When the (110) surface of Pd5Ag2 intermetallic (C2/c, No. 15) (9.0 Å slab) is calculated with DFT (LDA) (remark: doubtful: it includes the strain energy of another functional's geometry), the specific surface energy is 2.05 J/m2.
We ran DFT-PBEsol on the (10-10) surface of Hf2NiAsP (P63/mmc) (9.8 Å film) and found that its specific surface energy is 2.07 J/m2.
When the (100) surface of beryllium cadmium tin arsenide BeCdSn2As4 (I-4, No. 82) (14.5 Å slab) is calculated with DFT-r2SCAN, the specific surface energy is 0.79 J/m2.
We ran DFT-PBEsol on the (110) surface of RhZn (Pm-3m) (10.5 Å film) and found that its specific surface energy is 2.00 J/m2.
When the (11-20) surface of vanadium tantalum niobium carbide VTa2NbC4 (R3m, No. 160) (4.6 Å slab) is calculated with PET-MAD-S 1.6 (machine-learned potential), the specific surface energy is 3.72 J/m2.
When the (11-20) surface of Ag3Cu intermetallic (P-6m2, No. 187) (8.4 Å slab) is calculated with DFT (LDA) (remark: doubtful: it includes the strain energy of another functional's geometry), the specific surface energy is 1.30 J/m2.
We ran r2SCAN+rVV10+SOC on the (110) surface of cesium gold carbide CsAuC2 (P4/mmm, No. 123) (16.7 Å slab) and found that its specific surface energy is 0.21 J/m2.
We ran DFT (LDA) on the (11-20) surface of Au2AgZn intermetallic (R-3m, No. 166) (4.3 Å slab) (remark: doubtful: it includes the strain energy of another functional's geometry) and found that its specific surface energy is 1.70 J/m2.
We ran DFT-PBEsol on the (100) surface of Rb2CuAuCl2Br4 (I4/mmm) (3.7 Å film) and found that its specific surface energy is 0.17 J/m2.
When the (001) surface of palladium platinum germanide Pd3PtGe2 (C2/c, No. 15) (5.7 Å slab) is calculated with DFT-HSE06 (remark: doubtful: it includes the strain energy of another functional's geometry), the specific surface energy is 1.31 J/m2.
When the (0001) surface of Co2Sn3 intermetallic (P6_3/mmc, No. 194) (6.3 Å slab) is calculated with HISS (remark: doubtful: it includes the strain energy of another functional's geometry), the specific surface energy is 0.96 J/m2.
We ran MACE-MPA-0 (machine-learned potential) on the 3R-AgInO2 (10-10) surface (3.8 Å slab) and found that its specific surface energy is 1.10 J/m2.